Simulation summary

Li₃MgAu₂In₂ (P-4m2) was studied in r2SCAN meta-GGA, where its ΔH_f equals -0.52 eV atom⁻¹. Within r2SCAN meta-GGA, NiCuZn (P4mm) is found to have a ΔH_f of -0.13 eV atom⁻¹. Within DFT (PBEsol), Rb₂LiAlF₆ (Fm-3m) is found to have a ΔH_f of -3.19 eV atom⁻¹. As measured, Bi2Te3 (R-3m) has a formation enthalpy of -78.7 kJ/mol (hexagonal, 298 K). Within r2SCAN+rVV10, rhombohedral Bi₂Te₃ is found to have a ΔH_f of -0.27 eV atom⁻¹. Within DFT (PBEsol), KAg2Sb (P21/m) is found to have a ΔH_f of -0.19 eV atom⁻¹. Within r2SCAN meta-GGA, LuRh₆Ge₄ (P-6m2) is found to have a ΔH_f of -0.75 eV atom⁻¹. GeSi (P6₃mc) was studied in r2SCAN meta-GGA, where its ΔH_f equals 0.02 eV atom⁻¹. CaNiSi₂ (Cmcm) was studied in r2SCAN meta-GGA, where its ΔH_f equals -0.61 eV atom⁻¹. Within HSE06+D3, Bi₂TeS₂ (R3m) is found to have a ΔH_f of -0.35 eV atom⁻¹. Measurements on As2O3 (P21/c) find a formation enthalpy of -312.8 kcal/mol for As4O6 (monoclinic, 298 K). Within r2SCAN+D4, claudetite (As2O3) (P21/c) is found to have a ΔH_f of -1.29 eV atom⁻¹. Within r2SCAN+rVV10, Nb₃TeI₇ (P6₃mc) is found to have a ΔH_f of -0.68 eV atom⁻¹. Li₂PdSiO₄ (P4/nmm) was studied in r2SCAN meta-GGA, where its ΔH_f equals -2.07 eV atom⁻¹.